Computed values

thermal ALD of NiSi on Ni/Si-terminated NiSi(111) from Ni(dmap)2, then SiH4, then H2, doses: 10 Pa for 2 s then 100 Pa for 10 s then 100 Pa for 10 s, with 5 s purges, dmap: 1-dimethylamino-2-propoxide; a mean-field microkinetic model on optB88-vdW//rev-vdW-DF2 (worse than guessing on published processes) (remark: this model missed its lab check; the precursor already loosens a ligand as it lands; the model has no sink for the precursor's carbon, so any that stays limits growth; saturation is unsure, as dense layers rebuild the surface; no growth of NiSi, with solid C favoured; that may be false, as this functional puts deposition too far uphill; not yet steady); net areal density of Ni atoms added per cycle at 200 °C 0.015 atoms/nm²; net areal density of Si atoms added per cycle at 200 °C 0.024 atoms/nm²
thermal ALD of Ni2Si on Ni-terminated δ-Ni2Si(100) (axes b < a < c) from Ni(tmeda)Cl2, then SiH3Cl, doses: 10 Pa for 2 s then 100 Pa for 10 s, with 5 s purges, tmeda: tetramethylethylenediamine; a mean-field microkinetic model on r2SCAN+rVV10//rev-vdW-DF2 (worse than guessing on published processes) (remark: this model missed its lab check; growth from the precursor alone may be false; the model has no sink for the precursor's carbon, so any that stays limits growth; some by-products' volatility is assumed; the precursor may be bound too weakly, as this method favours another spin; saturation is unsure, as dense layers rebuild the surface; unlimited, CVD-like growth from an endless supply of gas, off the film's composition, with solid C favoured; the amount may depend on the film's assumed reach); net areal density of Ni atoms added per cycle at 300 °C 34 atoms/nm²; net areal density of Si atoms added per cycle at 300 °C 69 atoms/nm²; net areal density of Ni atoms added per cycle at 400 °C 56 atoms/nm²; net areal density of Si atoms added per cycle at 400 °C 110 atoms/nm²
thermal ALD of NiSi2 on Si-terminated NiSi2(111) from Ni(iPr-dad)2, then Si2Cl6, then H2, doses: 10 Pa for 2 s then 100 Pa for 10 s then 100 Pa for 10 s, with 5 s purges, iPr-dad: 1,4-diisopropyl-1,4-diazabutadiene; a mean-field microkinetic model on optB88-vdW//rev-vdW-DF2 (worse than guessing on published processes) (remark: this model missed its lab check; growth from the precursor alone may be false; the model has no sink for the precursor's carbon, so any that stays limits growth; no growth of NiSi2, with solid Si3N4 favoured; that may be false, as this functional puts deposition too far uphill; not yet steady); net areal density of Ni atoms added per cycle at 200 °C 0.0055 atoms/nm²; net areal density of Si atoms added per cycle at 200 °C 0.00 atoms/nm²